| Compound | Symmetry | Case | Method | Result |
|---|---|---|---|---|
| MgCdSe2 | Amm2 | -0.5% biaxial strain in the (100) plane | HSE06 hybrid DFT | longest center-to-vertex distance in the Cd coordination polyhedron 2.775 angstrom; relative change in the (100) interplanar spacing 0.316 % |
| CdInLiSe3 | No. 8 | +3% isotropic strain within the (010) plane | HSE06 hybrid DFT | longest center-to-vertex distance in the Cd coordination polyhedron 2.749 angstrom; relative change in the (010) interplanar spacing -1.853 % |
| ordered Mg0.4Cd0.6S0.6Se0.4 | No. 44 | -1% [001] uniaxial strain | HSE06 hybrid DFT | longest center-to-vertex distance in the Cd coordination polyhedron 2.641 angstrom; mean transverse normal strain 0.406 % |
| Br4CdNa2 | No. 65 | -1.5% [001] uniaxial strain | HSE06 hybrid DFT | longest center-to-vertex distance in the Cd coordination polyhedron 2.806 angstrom; mean transverse normal strain 0.428 % |
| CdAl2O4 | P21/m | -1% biaxial strain in the (001) plane | r2SCAN meta-GGA | longest center-to-vertex distance in the Cd coordination polyhedron 2.520 angstrom; relative change in the (001) interplanar spacing 0.674 % |
| AsCdI | No. 11 | -1.5% isotropic strain within the (001) plane | rVV10 | longest center-to-vertex distance in the Cd coordination polyhedron 2.843 angstrom; relative change in the (001) interplanar spacing 1.829 % |
| CdSSeSn | No. 10 | -2.4% isotropic strain within the (001) plane | r2SCAN meta-GGA | longest center-to-vertex distance in the Cd coordination polyhedron 2.837 angstrom; relative change in the (001) interplanar spacing 2.435 % |
| ordered CdS0.2Se0.2Te0.6 | No. 8 | +1.5% isotropic strain within the (001) plane | HSE06 hybrid DFT | longest center-to-vertex distance in the Cd coordination polyhedron 2.859 angstrom; relative change in the (001) interplanar spacing -1.968 % |
| Bi9Cd4Sr9 | No. 55 | +1% isotropic strain within the (010) plane | r2SCAN meta-GGA | longest center-to-vertex distance in the Cd coordination polyhedron 3.816 angstrom; relative change in the (010) interplanar spacing -0.785 % |
| Cd2SSe3Sn | No. 8 | +2.4% [001] uniaxial strain | HSE06 hybrid DFT | longest center-to-vertex distance in the Cd coordination polyhedron 2.674 angstrom; mean transverse normal strain -0.700 % |
| CdHg4Se2Te3 | C2/m | at 6 GPa | r2SCAN meta-GGA | longest center-to-vertex distance in the Cd coordination polyhedron 2.856 angstrom; volume change -8.926 % |
| Ag3Cd6SrZn | No. 38 | under an applied pressure of 4 GPa | r2SCAN meta-GGA | longest center-to-vertex distance in the Cd coordination polyhedron 3.430 angstrom; volume change -5.581 % |
| ordered Mg0.25Cd0.75Se | No. 12 | +2% [100] uniaxial strain | HSE06 hybrid DFT | longest center-to-vertex distance in the Cd coordination polyhedron 2.861 angstrom; mean transverse normal strain -0.558 % |
| CdCsErTe3 | No. 63 | - | GGA-PBEsol | longest center-to-vertex distance in the Cd coordination polyhedron 2.837 angstrom |
| ordered Cd0.5Hg0.5S0.75Se0.25 | No. 6 | -0.75% isotropic strain within the (010) plane | HSE06 hybrid DFT | longest center-to-vertex distance in the Cd coordination polyhedron 2.645 angstrom; relative change in the (010) interplanar spacing 0.734 % |
| CdCu2GeS2Te2 | No. 42 | -0.75% [001] uniaxial strain | HSE06 hybrid DFT | longest center-to-vertex distance in the Cd coordination polyhedron 2.787 angstrom |
| ordered AgCdIn0.5Ga0.5 | No. 6 | +3.6% isotropic strain within the (001) plane | r2SCAN meta-GGA | longest center-to-vertex distance in the Cd coordination polyhedron 3.527 angstrom; relative change in the (001) interplanar spacing -2.806 % |
| CaCd3O4 | No. 65 | +0.5% isotropic strain within the (001) plane | HSE06 hybrid DFT | longest center-to-vertex distance in the Cd coordination polyhedron 2.378 angstrom; relative change in the (001) interplanar spacing -0.430 % |
| ordered Mg0.25Cd0.75O | No. 47 | +3% isotropic strain within the (001) plane | HSE06 hybrid DFT | longest center-to-vertex distance in the Cd coordination polyhedron 2.419 angstrom; relative change in the (001) interplanar spacing -2.427 % |
| ordered Cd0.25Hg0.25Zn0.5Te | No. 8 | +0.5% isotropic strain within the (001) plane | r2SCAN meta-GGA | longest center-to-vertex distance in the Cd coordination polyhedron 2.832 angstrom; relative change in the (001) interplanar spacing -0.521 % |
| As2CdGaPd10 | No. 47 | -0.5% isotropic strain within the (100) plane | r2SCAN meta-GGA | longest center-to-vertex distance in the Cd coordination polyhedron 2.887 angstrom; relative change in the (100) interplanar spacing 0.624 % |
| CdPb3SeTe3 | No. 8 | +3% isotropic strain within the (001) plane | r2SCAN meta-GGA | longest center-to-vertex distance in the Cd coordination polyhedron 3.443 angstrom; relative change in the (001) interplanar spacing -4.208 % |
| Cd3S2Se4Zn3 | No. 6 | +1.6% isotropic strain within the (001) plane | r2SCAN meta-GGA | longest center-to-vertex distance in the Cd coordination polyhedron 2.674 angstrom; relative change in the (001) interplanar spacing -1.173 % |
| CdN3 | P21/c | at 4 GPa | HSE06+D3 | longest center-to-vertex distance in the Cd coordination polyhedron 3.099 angstrom; volume change -10.66 % |